According to DFT-HSE06, an O vacancy holding one H in amorphous In-Al-Zn oxide (In:Al:Zn = 3:1:2) (Fermi level at the conduction band minimum, against ½O2 and ½H2) (remark: a learned potential made the glass; not checked against measurements; some of its traps are shallow in r2SCAN, and may ionise in a larger cell; at some sites another trap is over 1 eV lower) has a standard deviation over sites of the formation energy (charge -1) of 0.67 eV.
According to DFT-r2SCAN, interstitial chlorine in amorphous indium gallium oxide (In:Ga = 2:1) (Fermi energy at EC, chemical potential set by ½Cl2) (remark: a learned potential made the glass; not checked against measurements) has a standard deviation over sites of the formation energy (charge -1) of 0.32 eV.
According to DD-PBE0, a-In-Sn-Zn-O (In:Sn:Zn = 1:1:1) containing an H_i defect (Fermi energy at EC, chemical potential set by ½H2) (remark: a learned potential made the glass; not checked against measurements; some of its traps are shallow in r2SCAN, and may ionise in a larger cell) has a standard deviation over sites of the formation energy (charge -1) of 0.48 eV.
According to HSE06 (relaxed in HSE06), the F_O defect in a-In-Ga-Zn-O with a cation ratio of In:Ga:Zn = 5:1:3 (Fermi level at the conduction-band minimum, relative to ½F2 and ½O2) (remark: a learned potential made the glass; not checked against measurements; some sites trap no further electrons) has a standard deviation over sites of the formation energy (charge +1) of 0.37 eV.
According to DFT-r2SCAN, a substitutional H on an O site in amorphous indium titanium oxide (In/Ti = 5/1) (Fermi level at the conduction-band minimum, relative to ½O2 and ½H2) (remark: a learned potential made the glass; not checked against measurements; single trapped electrons weren't searched, and may be lower in hybrids) has a standard deviation over sites of the formation energy (charge +1) of 0.29 eV.
At the DD-PBE0 level, interstitial hydrogen in amorphous indium germanium oxide (In:Ge = 5:1) (Fermi energy at EC, chemical potential set by ½H2) (remark: a learned potential made the glass; not checked against measurements) shows a standard deviation over sites of the formation energy (charge +1) of 0.30 eV and a standard deviation over sites of the formation energy (charge -1, counting only the hydride at -1) of 0.25 eV.
At the DFT-r2SCAN level, a substitutional H on an O site in amorphous indium tungsten oxide (In/W = 14/1) (Fermi level at the conduction-band minimum, relative to ½O2 and ½H2) (remark: a learned potential made the glass; not checked against measurements; single trapped electrons weren't searched, and may be lower in hybrids) shows a standard deviation over sites of the formation energy (charge +1) of 0.34 eV.
At the DFT-HSE06 level, V_O defect in amorphous In-Si-Zn oxide, In/Si/Zn = 3/1/2 (Fermi energy at EC, chemical potential set by ½O2) (remark: a learned potential made the glass; not checked against measurements) shows a standard deviation over sites of the formation energy (charge +2) of 0.63 eV.
According to DFT-r2SCAN, V_O defect in amorphous In-Sn-Zn oxide, In/Sn/Zn = 3/1/2 (Fermi energy at EC, chemical potential set by ½O2) (remark: a learned potential made the glass; not checked against measurements; some of its traps are shallow in r2SCAN, and may ionise in a larger cell; at some sites another trap is over 1 eV lower) has a standard deviation over sites of the formation energy (charge 0) of 0.40 eV.
At the DFT-r2SCAN level, N on O's site in amorphous In-Zn oxide (In:Zn = 1:2) (Fermi level at the conduction band minimum, against ½N2 and ½O2) (remark: a learned potential made the glass; not checked against measurements, and a related check on crystals missed) shows a standard deviation over sites of the formation energy (charge +1) of 0.39 eV.
According to DFT-r2SCAN, a-In-Ga-Zn-O (In:Ga:Zn = 4:1:1) containing an O_i defect (Fermi energy at EC, chemical potential set by ½O2) (remark: a learned potential made the glass; not checked against measurements, and a related check on crystals missed) has a standard deviation over sites of the formation energy (charge 0) of 0.22 eV.
According to DFT-HSE06, V_O defect in amorphous In-Ga-Sn oxide, In/Ga/Sn = 1/1/1 (Fermi energy at EC, chemical potential set by ½O2) (remark: a learned potential made the glass; not checked against measurements) has a standard deviation over sites of the formation energy (charge +2) of 0.71 eV.